Simulation summary

The (3 1 -1) surface plane of Ag5YBa2S6 (C2/m) (terminated by S over Ag, from the bulk band edges) was studied in HSE, where its electron affinity χ equals 2.96 eV. Within HSE, a randomly mixed alloy of GaAs0.756Sb0.244 (F-43m) is found to have a L-valley energy gap measured from the VBM of 1.45 eV. Within HSE, N replacing O in orthorhombic inverse perovskite Sr3SiO is found to have a (-1/0) level relative to the valence band maximum of 0.00 eV and a (-1/0) level's depth below the conduction band minimum of 0.70 eV. The (3 1 1) surface plane of thiospinel Rh2CoS4 (terminated by Rh over 3 S and, on the other side, terminated by 3 S over S) was studied in r²SCAN, where its averaged surface energy E_surf equals 1.11 J/m² and its mean tensile surface stress τ (in-plane average) equals 0.4 N/m. Within r²SCAN+rVV10, the (11-20) surface plane of Zn4TeSe3 (R3m) (terminated by Zn4TeSe3 over Zn4TeSe3, from the bulk band edges) is found to have an ionisation energy of 5.19 eV. A randomly mixed alloy of Sn0.625Ge0.375S (Pnma) was studied in HSE, where its computed SOC-corrected band gap equals 1.39 eV, its computed minimum direct band gap equals 1.78 eV and its computed band gap bowing parameter equals 0.23 eV. Within r²SCAN, the (1 1 0) surface plane of Ru2ScSr6O12 (C2/m) (terminated by half a layer of O over Sr, O and ScO and, on the other side, terminated by half a layer of O over Sr) is found to have an averaged surface energy E_surf of 1.20 J/m² and a mean tensile surface stress τ (in-plane average) of 0.7 N/m. F replacing Se in Cd2HgSe2S (Cmc2_1) (optimal growth conditions for forming the defect) was studied in r²SCAN+rVV10 with HSE06 band edges (remark: further charges may be stable), where its formation energy at the VBM for charge state +1 equals 0.11 eV and its formation energy at the VBM for charge state -1 equals 2.47 eV.